DFT results

Task: estimate the r²SCAN+rVV10 result for Cr1 Cu1 Se4 Zr1 [P4122, No. 91].
Answer: density 5.75 g/cm³, energy above competing phases 4 meV/atom and cohesive energy 4.55 eV/atom

Q: What does r²SCAN give for KNb(PO4)2 [C2/m]?
A: The density is 2.97 g/cm³, the energy above competing phases is -3 meV/atom and the cohesive energy is 5.66 eV/atom.

Task: estimate the r²SCAN result for Pt1 Ru1 Sb2 Zr2 [Pmc21, No. 26].
Answer: density 10.31 g/cm³, energy above competing phases 271 meV/atom, cohesive energy 5.50 eV/atom and states at Fermi level 0.13 per eV per atom

Task: estimate the r²SCAN result for CrVO4-type TlPO4.
Answer: density 6.31 g/cm³, energy above competing phases -60 meV/atom and cohesive energy 4.57 eV/atom